First-principles data

Within PBEsol, tin sulfide (SnS) in P21/m (+3% equibiaxial strain in (010)) is found to have an energy difference ΔE with respect to the unstrained lattice of 7.033 meV per atom and an average in-plane stress (σxx + σyy)/2 (tensile > 0) of 1.656 GPa. Within HSE12s, intermetallic MnFe in Cmmm is found to have a theoretical energy band gap of 0.00 eV. Zr2FeIr2CoAl2 in P-4m2 was studied in PBEsol, where its atomic volume equals 14.6 Å^3/atom. Within LDA, Li4CdN2 in C2/m (-2.4% biaxial strain in the (0001) plane) is found to have a mh* (harmonic average over directions) of 1.165 m_e, an energy difference ΔE with respect to the unstrained lattice of 6.412 meV per atom and an average in-plane stress (σxx + σyy)/2 (tensile > 0) of -4.229 GPa. Within PBEsol, intermetallic HfCuSn in P63/mmc is found to have a ΔHf of -0.33 eV per atom. Within r²SCANh, ordered MgHf0.5Zr0.5N2 in P2/m (-2% equibiaxial strain in (001)) is found to have a theoretical smallest valence-to-conduction band gap at the same k-point of 1.981 eV. Within LMBJ, SrTaBiO6 in P312 is found to have a mh* (harmonic average over directions) of 5.774 m_e. RbKNaP in P63mc was studied in sX-LDA, where its theoretical smallest valence-to-conduction band gap at the same k-point equals 0.447 eV. Within PBEsol, cobalt aluminum silicide (Co4Al3Si) in P4/mmm (10 GPa) is found to have an atomic volume of 10.6 Å^3/atom. Within HSE06, Sn2H2Cl4 in P21/c is found to have a theoretical smallest valence-to-conduction band gap at the same k-point of 4.367 eV. Within rVV10, C2H6Cl5SeTa in Cmc21 (+1% equibiaxial strain in (001)) is found to have a mh* (harmonic average over directions) of 3.747 m_e, an energy difference ΔE with respect to the unstrained lattice of 0.216 meV per atom and an average in-plane stress (σxx + σyy)/2 (tensile > 0) of 0.202 GPa. Within r²SCAN+D3(BJ), C4H10F4SnS2 in P21/c is found to have an electron effective mass m* of 2.66 m_e. Mn5CoNi in R3m (+2% biaxial strain in the (0001) plane, other dimensions held) was studied in PET-OMAD-S (machine-learned potential), where its energy difference ΔE with respect to the unstrained lattice equals 16.22 meV per atom and its average in-plane stress (σxx + σyy)/2 (tensile > 0) equals 12.04 GPa. Within r2SCAN, aluminum telluride (Al2Te3) in Imm2 is found to have a compression modulus of 26 GPa. strontium iridium indium germanide (Sr2Ir4InGe3) in P-4m2 was studied in PET-OMat-S (machine-learned potential), where its atomic volume equals 20.0 Å^3/atom. Ga4As3P in P-43m was studied in LDA, where its atomic volume equals 21.7 Å^3/atom.